When Cs6Sn43H6 [R32] is calculated with r2SCAN, the cell volume per atom is 34 A^3/atom.